DFT results

Crystal, Symmetry, Method, Bulk modulus B [GPa]
IrCuO4, "Cmmm, #65", DFT (r2SCAN), 207
CuSn2, "Fm-3m, #225", PET-MAD-S 1.6 (machine-learned potential), 70
Li2Sn3SiTe6, "C2/m, #12", PET-OMAD-S (machine-learned potential), 40
NiPbF6, "R-3, #148", DFT (r2SCAN), 36
TiTaRu2Al4, "P4mm, #99", PET-OMat-S (machine-learned potential), 119
ScMn2Ga4, "I4/mmm, #139", MACE-MPA-0 (machine-learned potential), 80
Bi2YS4Cl, "C2/m, #12", DFT (PBEsol), 53
Fe3Ir13, "Amm2, #38", PET-OMat-S (machine-learned potential), 131